Computed values

ordered PtGe₀.₅Si₀.₅ (space group P4mm) | GGA-PBEsol | formation enthalpy: -0.53 eV/atom
NiCu2Al (space group F-43m) | AM05 (remark: doubtful: it includes the strain energy of another functional's geometry) | formation enthalpy: -0.29 eV/atom
WTaTi₂N₂ (space group P4mm) | PET-OMat-S (machine-learned potential) | formation enthalpy: -0.56 eV/atom
TiSiC₂ (space group P3m1) | MACE-MPA-0 (machine-learned potential) | formation enthalpy: -0.13 eV/atom